| formula | system | method | remark | ¹⁷O NMR quadrupolar coupling parameter C_Q [MHz] | quadrupolar asymmetry parameter ηQ |
|---|---|---|---|---|---|
| InGaZnO4 (amorphous, quench rate = 3 K/ps) | O atom (bonded to 1 Ga and 2 Zn; 3.61 Å from the defect) at an O vacancy (charge 0; the missing O was bonded to 3 In and 1 Zn; nearest metals In at 1.4 Å, In at 2.0 Å, In at 2.7 Å, Zn at 2.7 Å and Ga at 3.1 Å) | r²SCAN | such values missed their lab check; a learned potential made the glass; it may ionize in a larger cell | 4.82 | 0.46 |